Computed values

## monoclinic Ru6Al4SiGe (space group C2/m)
PET-MAD-S 1.6 (machine-learned potential) results
E_form: -0.67 eV per atom

## tetragonal Ti3NbMoAl3 (space group P4mm)
DFT (r2SCAN) results
electronic DOS in a window of about ±0.4 eV centered on the Fermi energy: 0.918 states/eV per atom